DFT results

one H2 molecule on free-standing monolayer h-BN with a triangular nine-atom hole (six B and three N) whose 9 rim atoms each carry one H | HSE06-D3(BJ) on r²SCAN+rVV10 geometries (remark: r2SCAN+rVV10 missed its lab check on the few such cases measured) | physisorption energy (negative if bound) -0.093 eV
atomic Cl on the Mo(110) surface, 1.8 Cl atoms/nm², most stable site | RPBE on rescaled rev-vdW-DF2 geometries (remark: the same calculation in rev-vdW-DF2 missed its lab check on pure metals) | adsorption energy (Cl taken from gaseous HCl minus ½ H2, negative if exothermic) -1.61 eV
H-terminated InP(001)-(2×2), reaction GaCH3(g) → GaCH3* (adsorption of a growth species), one H on each dimer, 1.39 nm² cell | HSE06-D3(BJ)//r²SCAN+rVV10 (remark: not checked against measurements) | adsorbate binding energy E$_b$ (negative if bound) -0.96 eV
AlMe2Cl adsorbed on α-cristobalite SiO2(101) with 4.9 NH2 per nm², coverage 0.61 per nm², intact | r²SCAN+rVV10 (remark: not checked against measurements; the surface is metastable, as it has a lower form) | adsorption energy relative to half a free dimethylaluminium chloride molecule, [AlMe2Cl]2 -1.08 eV
one He atom on free-standing monolayer 1T-HfS2 with one S vacancy in the upper face | rev-vdW-DF2 on r²SCAN+rVV10 geometries (remark: r2SCAN+rVV10 missed its lab check on the few such cases measured) | adsorption energy (in its physisorption well on the upper side, negative if bound) -0.027 eV
AlMe2Cl adsorbed on graphite(0001), coverage 0.77 per nm², intact | r²SCAN+rVV10 (remark: not checked against measurements) | adsorption energy relative to half a free dimethylaluminium chloride molecule, [AlMe2Cl]2 0.16 eV
AlCl3 adsorbed on amorphous HfO2 with 6.7 F per nm², molecularly adsorbed at 0.84 per nm² | HSE06-D3//r²SCAN+rVV10 (remark: not checked against measurements; one small patch, and a learned potential made the glass; the surface is metastable, as it has a lower form) | binding energy relative to ½ Al$_2$Cl$_6$ (negative = more stable than ½ Al$_2$Cl$_6$) -1.69 eV
AlMe2Cl adsorbed on 4H-SiC(0001), with one OH on each top Si atom, coverage 1.02 per nm², intact | rev-vdW-DF2//r²SCAN+rVV10 (remark: not checked against measurements; an idealized termination) | adsorption energy relative to half a free dimethylaluminium chloride molecule, [AlMe2Cl]2 -0.22 eV
BH$_3$/α-Al$_2$O$_3$(0001) adsorption system, bare surface, coverage 0.73 per nm², intact | r²SCAN+rVV10 (remark: not checked against measurements) | binding energy relative to ½ B$_2$H$_6$ (negative = more stable than ½ B$_2$H$_6$) -0.89 eV
AlCl3 on clean GaN(10-10), molecularly adsorbed at 1.01 per nm² | ωB97M-V//r²SCAN+rVV10 (remark: not checked against measurements; at best metastable, as a reacted form is lower in r2SCAN+rVV10) | binding energy relative to ½ Al$_2$Cl$_6$ (negative = more stable than ½ Al$_2$Cl$_6$) -2.91 eV
AlCl3 adsorbed on fluorinated monoclinic ZrO2(001) with 7.5 bridging F per nm², molecularly adsorbed at 0.93 per nm² | ωB97M-V//r²SCAN+rVV10 (remark: not checked against measurements) | binding energy relative to ½ Al$_2$Cl$_6$ (negative = more stable than ½ Al$_2$Cl$_6$) -1.70 eV
AlMe2Cl adsorbed on bare Si(111), with adatoms and rest atoms (2×2), coverage 0.65 per nm², intact | ωB97M-V//r²SCAN+rVV10 (remark: the same calculation in r2SCAN+rVV10 missed its lab check; partly dissociated, with a bond stretched by over 18%; at best metastable, as a reacted form is lower in r2SCAN+rVV10) | adsorption energy relative to half a free dimethylaluminium chloride molecule, [AlMe2Cl]2 -0.98 eV
one H2 molecule on free-standing monolayer 1H-WS2 with one S vacancy in the upper face | r²SCAN+rVV10 (remark: r2SCAN+rVV10 missed its lab check on the few such cases measured; the molecule can also react with the sheet) | adsorption energy (in its physisorption well on the upper side, negative if bound) -0.069 eV
atomic B on the Si-terminated C54-TiSi2(111) surface, axes a < b < c, 1.5 B atoms/nm², most stable site | rev-vdW-DF2 (remark: this method missed its lab check on pure metals; the clean surface is partly reconstructed) | boron adsorption energy ΔE$_{ads}$ referenced to BH$_3$(g) − 3/2 H$_2$(g) (negative values are exothermic) -0.73 eV
AlMe3 adsorbed on hydroxylated bixbyite In2O3(111), with 3.4 bridging OH per nm², coverage 0.56 per nm², intact | r²SCAN+rVV10 (remark: not checked against measurements; at best metastable, as a reacted form is lower in r2SCAN+rVV10) | adsorption energy relative to half a TMA dimer in the gas phase -1.63 eV
AlMe3 adsorbed on hydroxylated hexagonal La2O3(0001), with 10.0 OH per nm², coverage 0.83 per nm², intact | r²SCAN+rVV10 (remark: not checked against measurements; one of several forms of this termination; the surface is metastable, as it has a lower form; a bond of the surface opens) | adsorption energy relative to half a TMA dimer in the gas phase -1.77 eV
one Ar atom on free-standing monolayer 1H-MoS2 with one S vacancy in the upper face | RPBE-D3(0) on r²SCAN+rVV10 geometries (remark: r2SCAN+rVV10 missed its lab check on the few such cases measured) | adsorption energy (in its physisorption well on the upper side, negative if bound) -0.136 eV
AlCl3 on hydroxylated anatase TiO2(001) with 4.7 terminal OH per nm², molecularly adsorbed at 0.78 per nm² | ωB97M-V//r²SCAN+rVV10 (remark: not checked against measurements; the real surface's reconstruction is left out) | binding energy relative to ½ Al$_2$Cl$_6$ (negative = more stable than ½ Al$_2$Cl$_6$) -1.52 eV
O_ad on NiSi$_2$(111) (Si termination), 2.0 O atoms/nm², most stable site | rev-vdW-DF2 (remark: this method missed its lab check on pure metals) | reaction energy for H$_2$O(g) → O(ads) + H$_2$(g) (negative if exothermic) 0.00 eV
AlCl3 on the clean bixbyite Y2O3(111) surface, molecularly adsorbed at 0.52 per nm² | rev-vdW-DF2//r²SCAN+rVV10 (remark: not checked against measurements; at best metastable, as a reacted form is lower in r2SCAN+rVV10) | binding energy relative to ½ Al$_2$Cl$_6$ (negative = more stable than ½ Al$_2$Cl$_6$) -3.07 eV
AlMe3 adsorbed on Ge(100)-(2×1), with one OH and one H on each dimer, and every OH on the same side of the row, coverage 0.78 per nm², intact | ωB97M-V//r²SCAN+rVV10 (remark: not checked against measurements; at best metastable, as a reacted form is lower in r2SCAN+rVV10) | adsorption energy relative to half a TMA dimer in the gas phase -1.07 eV
BH$_3$ on an otherwise clean Rh(111) surface, coverage 1.01 per nm², intact | rev-vdW-DF2 (remark: the same calculation in r2SCAN+rVV10 missed its lab check) | binding energy relative to ½ B$_2$H$_6$ (negative = more stable than ½ B$_2$H$_6$) -1.66 eV
C/NiAl(110) (Al–Ni-terminated surface), 1.4 C atoms/nm², most stable site | RPBE on rescaled rev-vdW-DF2 geometries (remark: the same calculation in rev-vdW-DF2 missed its lab check on pure metals) | C adsorption energy relative to gas-phase CH$_4$ − 2 H$_2$ (negative = exothermic) 2.40 eV
H/GaP(001)-(2×2), reaction P2(g) → P2* (adsorption of a growth species), one H on each dimer, 1.18 nm² cell | r²SCAN+rVV10 (remark: not checked against measurements) | adsorption energy (negative if bound) -0.53 eV